Simulation summary

BaCa3Mg8 [R3m]
functional: DFT (r2SCAN)
states at the Fermi level per eV per atom of its element (Ba 5d): 1.50
states at the Fermi level per eV per atom of its element (Ca 3d): 0.85

tetragonal strontium magnesium platinum germanide SrMg2Pt4Ge4 [I-42m, #121]
functional: DFT (r2SCAN)
states at the Fermi level per eV per atom of its element (Sr 4d): 0.33
states at the Fermi level per eV per atom of its element (Pt 5d): 0.21
states at the Fermi level per eV per atom of its element (Ge 4s): 0.050
states at the Fermi level per eV per atom of its element (Ge 4p): 0.44

Ti4GeN2S [P-6m2]
functional: DFT (r2SCAN)
states at the Fermi level per eV per atom of its element (Ti 3d): 0.96
states at the Fermi level per eV per atom of its element (Ge 4s): 0.020
states at the Fermi level per eV per atom of its element (Ge 4p): 0.28
states at the Fermi level per eV per atom of its element (N 2p): 0.059
states at the Fermi level per eV per atom of its element (S 3p): 0.084

hexagonal Y3Mg3RhCuGa [P-6, #174]
functional: DFT (r2SCAN)
states at the Fermi level per eV per atom of its element (Y 4d): 1.22
states at the Fermi level per eV per atom of its element (Rh 4d): 0.28
states at the Fermi level per eV per atom of its element (Cu 3d): 0.080
states at the Fermi level per eV per atom of its element (Ga 4s): 0.026
states at the Fermi level per eV per atom of its element (Ga 4p): 0.57